Computed values

- ZnAl4Sb4S (space group R3m), +1.12% shear strain between [0001] and [1-100]: r2SCAN+D3(BJ)-ATM E_strain 0.297 meV/atom, shear stress 0.310 GPa
- MnVZr2 (space group R-3m, #166): DFT (PBEsol) C33 180.2 GPa, C44 53.75 GPa, highest Γ-point phonon frequency of the simulation cell 222.1 cm-1, max. atomic spin moment m_s 1.874 μB, polycrystalline Poisson's ratio ν (Hill average) 0.359, polycrystalline longitudinal sound velocity 5.123 km/s